DFT results

## adsorbate-free Cu(111), surface Cu atom (bonded to 9 Cu, and to Si of the adsorbate; level with the adsorbate-free surface's top heavy atom; one of 2 alike) beside reacted Si2Cl6 (split into Cl5Si2 (on Cu) and Cl (on Cu)), adsorbed at a surface density of 1.14 × 10¹⁴ per cm²
r2SCAN ΔSCF on r2SCAN+rVV10 geometries results
remark: its lab check passed, but had no case like this; other products may be lower
Cu 2p3/2 core-level binding energy (CLBE, Fermi-level reference, aligned to one measured peak): 932.93 eV
Cu 2p3/2 core-level shift with respect to the substrate line: 0.13 eV
initial-state part of BE(Cu 2p3/2) − BE(substrate Cu 2p3/2): 0.13 eV
final-state (screening) contribution to the Cu 2p3/2 binding energy shift from the substrate line: 0.00 eV